Calculated properties

tetragonal Nb5Mo4Co [P4/mmm, No. 123]
functional: r²SCAN
interband ε2 at 0.5 eV: 139
interband ε2 at 0.75 eV: 55
interband ε2 at 1 eV: 50
interband ε2 at 1.25 eV: 39
interband ε2 at 1.5 eV: 31
interband ε2 at 2 eV: 24

tetragonal YSnS [P4/nmm, No. 129]
functional: r²SCAN
interband ε2 at 0.5 eV: 3.9
interband ε2 at 0.75 eV: 2.0
interband ε2 at 1 eV: 1.5
interband ε2 at 1.25 eV: 2.9
interband ε2 at 1.5 eV: 8.0
interband ε2 at 2 eV: 4.0

Ho6FeSb2 [P-62m]
functional: r2SCAN+rVV10
interband ε2 at 0.5 eV: 46
interband ε2 at 0.75 eV: 37
interband ε2 at 1 eV: 30
interband ε2 at 1.25 eV: 26
interband ε2 at 1.5 eV: 19
interband ε2 at 2 eV: 13

Sr2ZnGeSi2 [P63/mmc]
functional: r²SCAN
interband ε2 at 0.5 eV: 13
interband ε2 at 0.75 eV: 15
interband ε2 at 1 eV: 23
interband ε2 at 1.25 eV: 11
interband ε2 at 1.5 eV: 11
interband ε2 at 2 eV: 12

tetragonal Y2Ti2Ge2C [I4/mmm, No. 139]
functional: r²SCAN
interband ε2 at 3 eV: 12
interband ε2 at 5 eV: 8.3

tetragonal Y2TiRuSi2 [P-4m2, No. 115]
functional: r²SCAN
interband ε2 at 3 eV: 13
interband ε2 at 5 eV: 8.1

Ba4Pt3 [I-43d]
functional: r²SCAN
interband ε2 at 0.5 eV: 25
interband ε2 at 0.75 eV: 16
interband ε2 at 1 eV: 14
interband ε2 at 1.25 eV: 20
interband ε2 at 1.5 eV: 9.8
interband ε2 at 2 eV: 4.2

orthorhombic Zr6NiC4 [Cmcm, No. 63]
functional: r²SCAN
interband ε2 at 0.5 eV: 56
interband ε2 at 0.75 eV: 46
interband ε2 at 1 eV: 34
interband ε2 at 1.25 eV: 24
interband ε2 at 1.5 eV: 20
interband ε2 at 2 eV: 13

orthorhombic La2Pd3Ge5 [Ibam, No. 72]
functional: r²SCAN
interband ε2 at 0.5 eV: 80
interband ε2 at 0.75 eV: 50
interband ε2 at 1 eV: 32
interband ε2 at 1.25 eV: 23
interband ε2 at 1.5 eV: 21
interband ε2 at 2 eV: 17

tetragonal Sr2CaGaO [P4/mmm, No. 123]
functional: r2SCAN+rVV10
interband ε2 at 0.5 eV: 8.0
interband ε2 at 0.75 eV: 7.4
interband ε2 at 1 eV: 7.4
interband ε2 at 1.25 eV: 8.8
interband ε2 at 1.5 eV: 10
interband ε2 at 2 eV: 9.7

rhombohedral Hf2BTe [R-3m, No. 166]
functional: r²SCAN
interband ε2 at 3 eV: 13
interband ε2 at 5 eV: 11

tetragonal NbPt2Cu [P4/mmm, No. 123]
functional: r²SCAN
interband ε2 at 3 eV: 19
interband ε2 at 5 eV: 7.7

rhombohedral Sc2Ir3Si [R-3m, No. 166]
functional: r²SCAN
interband ε2 at 0.5 eV: 51
interband ε2 at 0.75 eV: 51
interband ε2 at 1 eV: 39
interband ε2 at 1.25 eV: 34
interband ε2 at 1.5 eV: 29
interband ε2 at 2 eV: 23

monoclinic Ti2Nb6Pt [C2/m, No. 12]
functional: r²SCAN
interband ε2 at 0.5 eV: 138
interband ε2 at 0.75 eV: 80
interband ε2 at 1 eV: 62
interband ε2 at 1.25 eV: 48
interband ε2 at 1.5 eV: 40
interband ε2 at 2 eV: 30

monoclinic AgBiO(AsO4) [C2/c, No. 15]
functional: r²SCAN
interband ε2 at 0.5 eV: 1.8
interband ε2 at 0.75 eV: 4.9
interband ε2 at 1 eV: 5.0
interband ε2 at 1.25 eV: 3.2
interband ε2 at 1.5 eV: 2.4
interband ε2 at 2 eV: 1.1

La5Al5Sn [P-6m2]
functional: r²SCAN
interband ε2 at 0.5 eV: 53
interband ε2 at 0.75 eV: 39
interband ε2 at 1 eV: 37
interband ε2 at 1.25 eV: 35
interband ε2 at 1.5 eV: 32
interband ε2 at 2 eV: 24